InGaZnO4 in a low-density amorphous state at 5.24 g/cm³, O atom (bonded to 1 In, 1 Ga and 1 Zn; 3.39 Å from the defect) at an O vacancy (charge 0; the missing O was bonded to 1 In and 2 Zn; nearest metals Zn at 1.6 Å, In at 1.8 Å, Zn at 2.1 Å, Zn at 3.8 Å and In at 4.0 Å)
functional: DFT (r2SCAN)
remark: such values missed their lab check; a learned potential made the glass
quadrupole coupling C_Q of ¹⁷O: 4.87 MHz
field-gradient asymmetry η: 0.73